Simulation summary

compound; symmetry; method; result; lab value
EuGdN2; P4/nmm; DFT (r2SCAN); magnetic moment per atom 0.0 μB/atom; -
LiAcTeF2; R-3m; hybrid DFT (HSE06); calculated electronic band gap 3.8 eV; -
Li4In; R-3m; the RPA on formation and cohesion (on PBEsol's orbitals); E_coh (RPA) 1.86 eV/atom; -
rutile MgF2; P42/mnm; DFT (PBE); heat of formation -3.5 eV/atom; formation enthalpy -1124 kJ/mol (298 K, fluorine bomb calorimetry)